When Sr4Bi2PN in Amm2 is calculated with PBE (remark: doubtful), the N(E) within ~0.2 eV of EF is 0.297 states/eV per atom.

When TiAlAs2 in P-4m2 is calculated with TPSS, the N(E) within ~0.2 eV of EF is 0.734 states/eV per atom, the average Fermi velocity is 2.114 10⁵ m/s, the spin polarisation of the electronic states near the Fermi level is 88.66 % and the max. atomic spin moment ms is 0.797 μB.

We ran r²SCAN on hcp Zr and found that its N(E) within ~0.2 eV of EF is 0.851 states/eV per atom, its average Fermi velocity is 3.755 10⁵ m/s, its shear modulus (VRH average) is 40.36 GPa, its Young's modulus (Voigt–Reuss–Hill average) is 106.1 GPa, its elastic tensor component C11 is 152.2 GPa and its elastic tensor component C12 is 65.33 GPa. As measured, it has a shear modulus of 34.5 GPa (hcp), a Young's modulus of 94.5 GPa, a C11 of 143.4 GPa (hcp, single crystal, 298 K) and a C12 of 74 GPa (single crystal).

We ran optB88-vdW on hexagonal ReSSe in #187 and found that its N(E) within ~0.2 eV of EF is 0.825 states/eV per atom.

We ran vdW-DF-cx on cubic BaSrNb₂O₆ in #225 and found that its N(E) within ~0.2 eV of EF is 0.251 states/eV per atom, its shear modulus (VRH average) is 97.19 GPa, its Young's modulus (Voigt–Reuss–Hill average) is 248.3 GPa, its elastic tensor component C11 is 365.9 GPa, its elastic tensor component C12 is 95.55 GPa and its elastic tensor component C44 is 77.75 GPa.

We ran r²SCAN on monoclinic MgMo₄Al in #12 (biaxially strained by +2.4% in the (001) plane) and found that its N(E) within ~0.2 eV of EF is 0.691 states/eV per atom, its E_strain is 13.07 meV per atom and its mean in-plane stress σ∥ (positive = tensile) is 5.572 GPa.

We ran SCAN on PdIrGe in P4/nmm (on the lattice of PdNiGe) and found that its N(E) within ~0.2 eV of EF is 0.569 states/eV per atom.

We ran PBE on hexagonal TaNbP₂ in #187 (at 4 GPa) and found that its N(E) within ~0.2 eV of EF is 0.174 states/eV per atom and its average Fermi velocity is 3.764 10⁵ m/s.

When hexagonal AuGaSeTe in #187 (at the lattice parameters of InGaSeTe) is calculated with PBE+D3(BJ), the N(E) within ~0.2 eV of EF is 0.371 states/eV per atom.

We ran WC on trigonal HfMoN in #156 and found that its N(E) within ~0.2 eV of EF is 0.307 states/eV per atom and its average Fermi velocity is 5.776 10⁵ m/s.

We ran PBEsol on monoclinic MoFeAl₆ in #12 (biaxially strained by -1.2% in the (100) plane) and found that its N(E) within ~0.2 eV of EF is 0.544 states/eV per atom, its E_strain is 3.965 meV per atom and its mean in-plane stress σ∥ (positive = tensile) is -3.731 GPa.

When cubic Fe₃Si in #221 is calculated with LDA, the N(E) within ~0.2 eV of EF is 1.407 states/eV per atom, the average Fermi velocity is 1.791 10⁵ m/s, the spin polarisation of the electronic states near the Fermi level is -51.88 % and the max. atomic spin moment ms is 1.494 μB. Experimentally, Fe3Si (Cu2MnAl type, Fm-3m) has an ordered moment of 2.15 μB (for Fe, Fe II site).

When hexagonal Mn₆AlBSb in #174 (AFM, alternating (0001) planes) is calculated with WC, the N(E) within ~0.2 eV of EF is 0.744 states/eV per atom, the spin polarisation of the electronic states near the Fermi level is 82.90 % and the max. atomic spin moment ms is 2.796 μB.

We ran LDA on orthorhombic Ti₃VSi₄ in #47 and found that its N(E) within ~0.2 eV of EF is 0.615 states/eV per atom.

When an atomically thin sheet of SnSeTe is calculated with PBEsol, the N(E) within ~0.2 eV of EF is 0.400 states/eV per atom.

When Ag3Pt in Pm-3m (+2.25% biaxial strain in the (001) plane) is calculated with PBE (remark: doubtful), the N(E) within ~0.2 eV of EF is 0.271 states/eV per atom.

We ran LDA on hexagonal Ag₂Hg in #191 and found that its N(E) within ~0.2 eV of EF is 0.323 states/eV per atom and its average Fermi velocity is 11.76 10⁵ m/s.

We ran PBE on trigonal TaSi₃C₄ in #156 (-1.6% axial strain in the [0001] direction) and found that its N(E) within ~0.2 eV of EF is 0.323 states/eV per atom.

We ran PBE on monoclinic Pd₃PtGe₂Si₂ in #6 (+1% axial strain in the [100] direction) and found that its N(E) within ~0.2 eV of EF is 0.275 states/eV per atom.

When tetragonal LaScIn₆ in #123 (+3.6% (001) biaxial strain, out-of-plane dimension fixed) is calculated with PBEsol (remark: doubtful), the N(E) within ~0.2 eV of EF is 0.522 states/eV per atom and the E_strain is 25.99 meV per atom.

When monoclinic In₂Ga₂SbBi₃ in #6 (biaxially strained by -3.6% in the (001) plane) is calculated with WC (remark: doubtful), the N(E) within ~0.2 eV of EF is 0.365 states/eV per atom.

When rhombohedral RuNiAl₄ in #166 (biaxially strained by +3% in the (10-10) plane) is calculated with PBE, the N(E) within ~0.2 eV of EF is 0.543 states/eV per atom.

When CaF2-type CoSi₂ (biaxially strained by -0.75% in the (001) plane) is calculated with PBE, the N(E) within ~0.2 eV of EF is 0.348 states/eV per atom, the average Fermi velocity is 7.362 10⁵ m/s, the E_strain is 0.827 meV per atom and the mean in-plane stress σ∥ (positive = tensile) is -1.373 GPa.

When tetragonal Tl₂NiZrTe₄ in #121 is calculated with LDA, the N(E) within ~0.2 eV of EF is 1.037 states/eV per atom, the spin polarisation of the electronic states near the Fermi level is -5.54 % and the max. atomic spin moment ms is 0.234 μB.